Simulation summary

## Ta2WTe4Se2 (space group No. 156)
r2SCAN+rVV10 results
electric field gradient Vzz at W: -21.6 ×10²¹ V/m²
EFG asymmetry (W): 0.00

## ZnFeAs2O7 (space group P21/c)
HSE06 hybrid DFT results
calculated VBM–CBM gap: 2.11 eV